Within HSE06 on r2SCAN geometries, a Zn atom (bonded to 4 O; 3.32 Å from the defect) at an O vacancy with one H 2.1 Å away (charge -1; as H on metal; the missing O was bonded to 1 In and 3 Zn; the metals nearest to the vacant site are Zn at 1.6 Å, Zn at 1.9 Å, In at 2.0 Å, Zn at 2.7 Å and Zn at 3.3 Å) in In-Ga-Zn oxide (amorphous, 3:1:1 metal atomic ratio) (remark: such values missed their lab check; a learned potential made the glass; it may ionize in a larger cell; metals trap two of the electrons, and in HSE06 such forms are almost never as stable as charge +1) is found to have a zinc-67 quadrupolar coupling C_Q of -13.0 MHz.